We ran r2SCAN on HSE06 geometries on Au on C's site in C in Fd-3m (charge -2, spin 1/2, about Cs symmetry, nucleus: C with 4 C at 1.49 to 1.57 Å, 1.49 Å from the atom with the most spin, mean of 2 alike) (remark: in a test radical the isotropic part was over 25% off the all-electron value) and found that its ¹³C isotropic hyperfine parameter a_iso is -18.2 MHz and its axial component b of the carbon-13 hyperfine tensor (A∥ = a + 2b) is -0.44 MHz. When an O atom (bonded to 2 Si at 1.59 to 1.70 Å with an angle of 163°; 2.4 Å from the defect's centre; 0.4 Å into the Si0.75Ge0.25 from the interface) at a Ge vacancy (charge -1; spin moment 1 μB; 2.1 Å into the Si0.75Ge0.25 from the interface) in a stack of SiO₂-capped Si₀.₇₅Ge₀.₂₅(001) pseudomorphically strained to silicon is calculated with r2SCAN ΔSCF on HSE06 geometries (remark: atoms' shifts narrowly missed their lab check; one small model of the interface; the alloy is an ordered stand-in; the mean of any spin-split line; includes this model's interface dipole), the O 1s XPS peak shift toward higher binding energy from the average position inside the amorphous SiO₂ before the defect is introduced is -2.14 eV. We ran HSE06 on r2SCAN+rVV10 geometries on magnesium- and germanium-codoped wurtzite AlN, with 16.7% and 16.7% of cation sites occupied, respectively (zero pressure, single Al₃₂Mg₈Ge₈N₄₈ SQS realization, uniform (no nucleation or domain walls) switching through the layered hexagonal structure) (remark: not checked against measurements) and found that its polarization reversal barrier is 252.8 meV per formula unit. We ran PBEsol on HSE06 geometries on the Al–Si complex (Al_Hf–Si_Hf) in HfZrO₄ in Pc (polar orthorhombic phase, Hf and Zr in alternate (001) planes, charge 0, spin 1/2, about C1 symmetry, nucleus: O with 1 Hf at 2.05 Å, 1 Al at 2.08 Å, 1 Zr at 2.17 Å and 1 O at 2.19 Å, 2.19 Å from the atom with the most spin) (remark: a lower, rearranged state exists) and found that its Fermi contact hyperfine coupling a_iso of ¹⁷O is -58.9 MHz, its uniaxial hyperfine constant b of the oxygen-17 nucleus (A∥ = a + 2b) is -48.7 MHz, its e²qQ/h for ¹⁷O is -3.93 MHz and its spin density integrated over the atom's Voronoi cell is 0.310 electrons. When the reactant complex of the gas-phase oxidative addition CuCp + SiH2Cl2 → Cu(SiH2Cl)CpCl (spin multiplicity 1) is calculated with ωB97M-V//ωB97X-D3(BJ) (remark: not checked against measurements), the relative enthalpy at 298 K (vs. separated reactants) is -86.5 kJ/mol. When an In atom (bonded to 5 O; to 6 O without the defect; 3.33 Å from the defect) at an O vacancy (charge +2; the missing O was bonded to 3 In; nearest metals In at 1.8 Å, In at 2.1 Å, In at 2.5 Å, In at 3.3 Å and Ga at 3.3 Å) in a-In-Ga-O (cation ratio In:Ga = 2:1) is calculated with LAK on r2SCAN geometries (remark: such values missed their lab check, which had only other elements; a learned potential made the glass; includes a lasting rearrangement of the glass), the C_Q(¹¹⁵In) is -177 MHz. When the band of the Si-N stretch of NH bonded to Mo and Si (mixed with the Mo-N stretch of NH bonded to Mo and Si; the higher in wavenumber of 2 such; one mode per cell) at the reacting site after the step N-H* + MoO2Cl2 → N-MoO2Cl* + HCl on Si(100)-(2×1) surface made up of H–Si–Si–NH₂ dimers with all NH₂ groups on one side of the row (supercell cross-section 1.2 nm²) is calculated with rev-vdW-DF2 (remark: the product may have lower forms), the average interatomic distance in the bonds that stretch is 1.786 Å. When a substitutional Fe impurity at the Si site (Fe_Si) in 3C-SiC (3C polytype, charge +2, spin 1, about Td symmetry, nucleus: Si with 4 C at 1.88 to 1.90 Å, 6.17 Å from the atom with the most spin, mean of 12 alike) is calculated with HSE06 hybrid DFT (remark: may be spin-contaminated), the spin density integrated over the atom's Voronoi cell is -0.001 electrons, the local p-channel spin population (PAW-sphere projection) is -0.001 electrons and the atomic d spin population ρd (PAW sphere) is -0.001 electrons. We ran harmonic transition-state theory on optB88-vdW//rev-vdW-DF2 on the surface step Ir(acac)3* → Ir(CH₃C(O)CC(CH₃)O)(acac)2* + H* on a slab of Ir(211) carrying 5.5 preadsorbed NH per nm² (1.82 nm² cell, acac: acetylacetonate) (remark: the same calculation in rev-vdW-DF2 missed its lab check on clean surfaces' barriers; the layer rearranges into a higher form than its reference, and a lower one may exist; the search may have missed a lower arrangement of the layer; any barrier to entering the layer is left out; may be too fast, as any rise to the separated fragments isn't counted) and found that its log10 of the reactive sticking probability at 300 °C, assuming no blocking by the layer is -3.1. We ran LAK with a full core hole on r2SCAN geometries on an O atom (neighbours In at 2.08 Å (which has 5 O), Ga at 2.11 Å (5 O), In at 2.14 Å (5 O), Zn at 2.14 Å (4 O); 2.79 Å from the defect) at an O vacancy (charge +2; the missing O was bonded to 1 In, 1 Ga and 1 Zn; nearest metals Zn at 2.3 Å, In at 2.4 Å, Ga at 2.6 Å, In at 3.0 Å and In at 3.2 Å) in amorphous InGaZnO_x (In/Ga/Zn molar ratio 2/3/1) (broadened by 1 eV, energy scale aligned to the experimental peak of ZnO) (remark: not checked against measurements; a learned potential made the glass; includes a lasting rearrangement of the glass) and found that its O K-edge absorption cross section at the 1st of 3 peaks is 0.72 Mb, its oxygen K-edge photoabsorption cross section at peak 2 of 3 is 0.72 Mb and its O K-edge XANES peak cross-section (peak 3 of 3) is 0.93 Mb. When the band of the bend of OH bonded to Si (the higher in wavenumber of 2 such; 3 modes per cell) at the reacting site after the step O-H* + HfCl4 → O-HfCl3* + HCl on α-quartz SiO₂(0001) with 9.7 geminal SiOH/nm² (supercell cross-section 1.4 nm²) is calculated with r2SCAN+rVV10 (remark: such values missed their lab check in r2SCAN+rVV10; the product may have lower forms), the lowest harmonic frequency in the band is 1045 1/cm, the harmonic vibrational frequency of the band's highest mode is 1061 1/cm, the harmonic wavenumber for polarization perpendicular to the surface is 1045 1/cm and the IR frequency in the harmonic approximation, with the E-field along the surface is 1050 1/cm. We ran r2SCAN+rVV10 on the band of the symmetric N-H stretch of NH2 bonded to Si (the higher in wavenumber of 2 such; one mode per cell) at the reacting site after the step N-H* + SiMe3(NMe2) → N-SiMe3* + HNMe2 on amorphous Si₃N₄ with 4.3 NH₂/nm² and 4.3 NH/nm² (supercell cross-section 1.2 nm²) (remark: one small patch, and a learned potential made the glass; the product may have lower forms) and found that its average interatomic distance in the bonds that stretch is 1.012 Å and its bond-parallel Cartesian force constant k∥ between the two bonded atoms is 41.7 eV/Å². When transition state 3 in the aqueous-phase In–As scission of the InAs model cluster In(OH)₂(H₂O)-AsH₂ by HF (1 further explicit water, etchant at 1 mol/L, a path on which the metal first binds the new group; at this point: In-As breaks) is calculated with ωB97M-V/SMD//B3LYP-D4, the Wiberg bond index of the In–As bond to the leaving group is 0.12, the q_IAO(central In) is 1.59 e and the net atomic charge of the leaving As from IAO population analysis is 0.15 e. When an O atom (bonded to 3 Zn; 2.85 Å from the defect) at an O vacancy holding one H (charge +1; as H on metal; the missing O was bonded to 2 In and 2 Zn; nearest metals Zn at 1.8 Å, In at 2.0 Å, In at 2.5 Å, Zn at 2.7 Å and In at 3.5 Å) in amorphous InGaZnO_x (In/Ga/Zn molar ratio 2/1/3) is calculated with r2SCAN meta-GGA (remark: such values missed their lab check; a learned potential made the glass), the ¹⁷O NMR quadrupolar coupling parameter C_Q is -3.37 MHz and the η (EFG) is 0.89. We ran LAK ΔSCF on r2SCAN geometries on an O atom (bonded to 1 Ti at 1.95 Å and 3 Hf at 2.03 to 2.70 Å; 2.8 Å from the defect's centre; 1.9 Å into the amorphous HfO2 from the electrode's outer plane) at interstitial N (0.3 Å outside the electrode's outer plane) in a stack of amorphous HfO₂ sandwiched between Ti₃AlC(001) electrodes (remark: atoms' shifts narrowly missed their lab check; one small model of the interface; the stack's own moments are left out; the shift's zero is unsure by a few tenths of an eV) and found that its O 1s XPS chemical shift from the mean binding energy 3–5.5 Å from the metal electrode in defect-free amorphous HfO₂ is -0.25 eV. We ran harmonic transition-state theory on RPBE//rev-vdW-DF2 on the reaction Rh(CH2CHCH2)(CO)2* → Rh(CO)2* + CH2CHCH2* on Si-terminated MnP-type RhSi(011) (axes b < a < c) precovered with 3.8 N(CH3)2 per nm² (cell cross-section 1.58 nm^2) (remark: the saddle is mainly another motion than the bond's breaking; may be too fast, as any rise to the separated fragments isn't counted; the reactant is unbound in this method, so this means little) and found that its log10 of the forward rate coefficient in s⁻¹ at 200 °C is 11.0, its log10 of the forward rate coefficient in s⁻¹ at 300 °C is 11.6 and its log10 of the forward rate coefficient in s⁻¹ at 400 °C is 12.0. When an O atom (bonded to 2 Ga and 1 Zn; 2.84 Å from the defect) at interstitial H (charge -1; as H on metal; nearest metals Zn at 1.7 Å, Zn at 1.8 Å, Ga at 3.0 Å, Ga at 3.1 Å and Ga at 3.1 Å) in a-Ga-Zn-O (cation ratio Ga:Zn = 1:1) is calculated with HSE06 on r2SCAN geometries (remark: such values missed their lab check; a learned potential made the glass; usually not the lowest form at this charge), the ¹⁷O NMR quadrupolar coupling parameter C_Q is -5.37 MHz. When a freestanding (100)-oriented HfO₂ thin film 6 cation layers thick, cut from the ferroelectric orthorhombic Pca2_1 phase (polar c axis, 1×2 surface cell (51 Å²), unpassivated, 2 Nd_Hf + 1 V_O per cell, Nd in the surface cation layer) is calculated with r2SCAN+rVV10 (remark: not checked against measurements; the doped film is only metastable; includes a lasting rearrangement of the host), the average effective coordination number of Nd is 4.9, the mean Nd–ligand bond length is 2.342 Å, the average Bader charge on the neodymium atoms is 2.17 e, the d_min(Nd–Nd) is 4.89 Å, the minimum distance between Nd and the oxygen vacancy is 2.00 Å and the mean change in the vectors of bonds distant from the dopant sites is 0.02 Å. When an O atom (bonded to O and 2 Hf of the surface) of adsorbed atomic O on hydroxylated m-HfO₂(-111) with 2.3 terminal OH, 2.3 bridging OH and 2.3 H₂O per nm² (coverage = 0.76/nm2) is calculated with r2SCAN+rVV10, the oxygen–oxygen bond length to the surface is 1.48 Å, the distance from O to the nearest surface Hf atom is 2.12 Å, the max. O-Hf bond length (adsorbate-substrate) is 2.42 Å and the height z (z = 0 at the top heavy atom of the adsorbate-free surface) is -0.7 Å. When an ordered monolayer of the amine C6H7N (R-NH2 → RNH2*, R = phenyl) on bare Al(111) (4.15 molecules per nm², 2 per cell) is calculated with optB88-vdW on rev-vdW-DF2 geometries (remark: not checked against measurements; noisy by about 0.05 eV), the work function of the surface without the monolayer is 4.21 eV. We ran one-shot HSE06 on r2SCAN+rVV10 orbitals and geometries on a free-standing (001) film of 6 cation layers cut from monoclinic (P21/c) ZrO2 (2×1 cell, bare, doped with 1 La for Zr and 1 F for O per 54 Å² cell, dopants in the second cation layer) (remark: not checked against measurements) and found that its E_sol(La), hexagonal La₂O₃ and HF consumed, monoclinic ZrO₂ and H₂O released is -1.051 eV per La. We ran HISS on a regular Si-O bond near the interface of HfO2/nitrided SiO2 on Si(001) (1.4 Å into the amorphous SiO2 from interface 2, the first interface of SiO2 with HfO2, total charge 0, reaction: Si-O + H2O → Si-OH + H-O) (remark: one path at one site in one model; not checked against measurements) and found that its activation energy of the reverse reaction is 0.38 eV. When an O atom (of a hydroxyl; neighbours Ga at 1.88 Å (which has 4 O), Ga at 2.04 Å (3 O); H at 0.972 Å; 0.97 Å from the defect) at interstitial H (charge -1; as a hydroxyl; nearest metals Ga at 2.4 Å, Ga at 2.5 Å, In at 3.1 Å, Ga at 3.3 Å and Ga at 3.3 Å) in amorphous InGaZnO_x (In/Ga/Zn molar ratio 1/2/1) is calculated with r2SCAN meta-GGA (remark: not checked against measurements; a learned potential made the glass; metals trap two of the electrons, and in HSE06 such forms are almost never as stable as charge +1; includes a lasting rearrangement of the glass; without the cell's charged background, about 0.2 eV higher per unit of positive charge; with the core hole its sign may differ), the initial-state O 1s core-level binding energy shift relative to the O average in the defect-free film is 1.18 eV and the initial-state oxygen 1s core-electron binding energy minus that of the same atom without the defect is 1.09 eV. We ran PBEsol on HSE06 geometries on the Cl–La complex (Cl_O–La_Zr) in monoclinic ZrO₂ in P2₁/c (charge +1, spin 1/2, on the O site with 3 Zr at a mean 2.09 Å, about C1 symmetry, nucleus: Zr with 7 O at 2.06 to 2.26 Å, 2.26 Å from the atom with the most spin) (remark: this charge is never the stable one; the isotropic part is numerically unsure by about 3 MHz; the isotropic part lacks core polarization) and found that its isotropic hyperfine parameter a for zirconium-91 is 5.36 MHz. We ran r2SCAN meta-GGA on the P–Be complex (P_N–Beᵢ) in wurtzite GaN in P6₃mc (charge state +2, Cs symmetry) and found that its average distance between the defect Be atom and 3 neighboring N atoms is 1.699 Å and its net spin magnetic moment is 0 Bohr magnetons. When interstitial Co in MgO in Fm-3m (in the lowest form on its migration path) is calculated with HSE06 hybrid DFT (remark: a rival form or path lies close; the supercell may bias an open shell's anisotropy; not checked against measurements), the triply degenerate eigenvalue of the elastic dipole tensor (q = +1, EF = Ev, > 0 for dilatation of the crystal) is 23.3 eV. We ran HSE06 ΔSCF on r2SCAN+rVV10 geometries on a surface Al atom (bonded to 3 O and F, and to F of the adsorbate; 3.2 Å below the adsorbate-free surface's top heavy atom) beside reacted F2 (split into 2 × F (on Al)) on F/a-Al₂O₃ at 7.2 F atoms nm⁻² (coverage = 0.90/nm2) (remark: its lab check passed, but had no case like this; one small patch, and a learned potential made the glass; the surface is metastable, as it has a lower form; other products may be lower) and found that its ΔEB(Al 2p3/2) relative to the substrate line is 0.93 eV. We ran r2SCAN+rVV10 on the reaction Cu(acac)2 → Cu(acac)* + acac* (dissociative adsorption) on clean (0001) surface of Co (periodic surface cell, 0.84 nm²) (remark: not checked against measurements) and found that its E_rxn (product vs. separated reactants) is -2.92 eV and its best-site reaction energy, separated reactants to product (best of the sites found) is -3.37 eV. When interstitial H in zinc-blende ZnS in F-43m (charge +1, C3v symmetry, atom: the defect's H, with 1 S as neighbours) is calculated with r2SCAN meta-GGA, the highest local vibrational mode (LVM) frequency with only this atom allowed to move is 2608 1/cm, the Einstein-oscillator wavenumber ν̃_E for one atom vibrating along its second-stiffest axis in an otherwise rigid lattice is 367 1/cm and the single-atom vibrational frequency in the softest direction with all other atoms frozen is 366 1/cm. When LaLuO₃ with the perovskite structure (pseudomorphic (111) layer, equibiaxial strain -2%, crystal symmetry P21/c, pseudocubic axis convention a ≤ b ≤ c) is calculated with DFT (PBEsol) (remark: the same calculation in PBEsol on the r2SCAN+rVV10 structure missed its lab check), the electronic contribution to the permittivity along a is 4.51, the electronic dielectric constant ε∞ along b is 4.74 and the c-axis electronic dielectric constant is 4.74. When a single hydrogen atom substituted into the tungsten lattice 1.5 Å beneath the (100) face (H against the vacancy wall, formation of the vacancy counted) is calculated with r2SCAN+rVV10 on rescaled rev-vdW-DF2 geometries (remark: the same calculation in rev-vdW-DF2 missed its lab check on pure metals; metastable, as a structure with a displaced host atom lies over 1 eV lower), the ΔE_sub for H replacing W, gas-phase ½ H₂ and solid W references is 2.28 eV and the segregation energy E_seg with respect to the same type of site at a depth of 4.6 Å (negative if this site is favoured) is -1.35 eV. We ran r2SCAN on HSE06 geometries on a substitutional Sc impurity at the Hf site (Sc_Hf) in hafnon (HfSiO₄) (charge 0, spin 1/2, about C1 symmetry, nucleus: Hf with 8 O at 2.07 to 2.30 Å, 2.16 Å from the atom with the most spin) (remark: a lower, rearranged state exists; the isotropic part lacks core polarization) and found that its isotropic hyperfine coupling constant of ¹⁷⁷Hf is -14.8 MHz and its dipolar ¹⁷⁷Hf hyperfine coupling constant T (A∥ = a_iso + 2T) is -0.58 MHz.